- O-site vacancy in a low-density amorphous InGaZnO₄ model (5.53 g/cm³): DD-PBE0 (remark: a learned potential made the glass; not checked against measurements; in r2SCAN it would probably ionise first at most sites; a larger cell would probably lower r2SCAN's barrier at most sites) std. dev. over sites of the lowest single-hop barrier for the vacancy to move, charge 0 0.87 eV